Nb(S2)(P2S6) (space group Cmce) by r2SCAN+rVV10 => C44 6.5 GPa, C55 6.2 GPa, C66 27.7 GPa
Sc3ZrSn2C2 (space group P3m1) by DFT-r2SCAN => C11 218 GPa, C12 60.9 GPa, C13 53.1 GPa, C33 211 GPa, C44 67.8 GPa, C14 -4.2 GPa